First-principles data

DFT-LDA gives the orthorhombic Cu2HgGeSe2Te2 (110) surface in Fmm2, No. 42 (slab thickness = 14.9 Å) a DOS within ~0.2 eV of E_F of 0.263 states/eV per atom. r²SCAN gives a neutral lanthanum antisite on the barium site in monoclinic Ba2LaZrO6 in C2/m, No. 12 (cell size N_atoms = 30) an average displacement of first-nearest-neighbor atoms away from the defect site of -0.302 Å and a largest atomic shift in the host crystal of 0.322 Å.